Calculated properties

formula  space group  system  theory  remark  result
4H-silicon carbide  -  sulfur substitutional on carbon next to a titanium substitutional on silicon (S$_{\mathrm{C}}$–Ti$_{\mathrm{Si}}$), 4H polytype, charge +1, spin 1/2, on the quasi-cubic site of C and the quasi-cubic site of Si, about Cs symmetry, nucleus: Si with 4 C at 1.83 to 1.91 Å, 3.23 Å from the atom with the most spin, mean of 2 alike  HSE06  not fully relaxed  integrated spin magnetization in the atom's Voronoi volume 0.005 electrons; integrated s spin density inside the atomic PAW sphere 0.001 electrons; p contribution to the site's PAW-sphere spin magnetisation 0.002 electrons
hafnon (hafnium silicate)  -  silicon vacancy (V$_{\mathrm{Si}}$), charge +2, spin 2, about Cs symmetry, nucleus: O with 1 O at 1.32 Å and 1 Hf at 2.27 Å, 6.44 Å from the atom with the most spin  r²SCAN on HSE06 geometries  a lower, rearranged state exists; the state is in doubt  integrated spin magnetization in the atom's Voronoi volume 0.541 electrons
HZO (HfZrO$_4$)  Pc  magnesium substitutional on hafnium next to a tantalum substitutional on hafnium (Mg$_{\mathrm{Hf}}$–Ta$_{\mathrm{Hf}}$), polar orthorhombic phase, Hf and Zr in alternate (001) planes, charge 0, spin 1/2, about C1 symmetry, nucleus: Hf with 7 O at 2.02 to 2.27 Å, 2.27 Å from the atom with the most spin  PBEsol on HSE06 geometries  -  integrated spin magnetization in the atom's Voronoi volume -0.010 electrons
hafnium oxide (HfO$_2$)  Pca2$_1$  carbon substitutional on oxygen next to an oxygen vacancy (C$_{\mathrm{O}}$–V$_{\mathrm{O}}$), charge +1, spin 1/2, on the O site with 4 Hf at a mean 2.18 Å and the O site with 4 Hf at a mean 2.18 Å, about C1 symmetry, nucleus: Hf with 5 O at 2.04 to 2.20 Å and 1 C at 2.18 Å, 2.18 Å from the atom with the most spin  r²SCAN on HSE06 geometries  this charge is never the stable one; the electron may be partly the host's own  integrated spin magnetization in the atom's Voronoi volume 0.005 electrons
hexagonal lanthanum oxide  -  oxygen vacancy next to hydrogen at an interstitial site (V$_{\mathrm{O}}$–H$_{\mathrm{i}}$), charge -3, spin 1, on the O site with 4 La at a mean 2.39 Å, about C3v symmetry, nucleus: La with 7 O at 2.36 to 2.87 Å and 1 H at 2.38 Å, 3.76 Å from the atom with the most spin  HSE06  not fully relaxed  integrated spin magnetization in the atom's Voronoi volume 0.001 electrons
diamond cubic silicon  -  substitutional gold next to substitutional tin (Au$_{\mathrm{Si}}$–Sn$_{\mathrm{Si}}$), charge 0, spin 1/2, about Cs symmetry, nucleus: Au with 3 Si at 2.36 to 2.40 Å and 1 Sn at 2.67 Å, part of the defect, 2.4 Å from the atom with the most spin  r²SCAN on HSE06 geometries  -  integrated spin magnetization in the atom's Voronoi volume 0.163 electrons
w-aluminum nitride  -  boron substitutional on aluminum next to a sulfur substitutional on nitrogen (B$_{\mathrm{Al}}$–S$_{\mathrm{N}}$), charge 0, spin 1/2, about Cs symmetry, nucleus: Al with 4 N at 1.90 to 1.93 Å, 3.12 Å from the atom with the most spin, mean of 2 alike  r²SCAN on HSE06 geometries  this charge is never the stable one  integrated spin magnetization in the atom's Voronoi volume 0.016 electrons
alpha-quartz silica  -  carbon substitutional on silicon next to a sulfur substitutional on oxygen (C$_{\mathrm{Si}}$–S$_{\mathrm{O}}$), charge +1, spin 1/2, about C1 symmetry, nucleus: Si with 3 O at 1.61 Å and 1 S at 2.09 Å, 2.09 Å from the atom with the most spin  DD-PBE0 on HSE06 geometries  -  integrated spin magnetization in the atom's Voronoi volume 0.007 electrons
baddeleyite (zirconia)  -  strontium substitutional on zirconium next to an oxygen vacancy (Sr$_{\mathrm{Zr}}$–V$_{\mathrm{O}}$), charge -1, spin 1/2, on the O site with 3 Zr at a mean 2.09 Å, about C1 symmetry, nucleus: Zr with 6 O at 2.00 to 2.28 Å, 3.59 Å from the atom with the most spin  DD-PBE0 on HSE06 geometries  -  integrated spin magnetization in the atom's Voronoi volume 0.233 electrons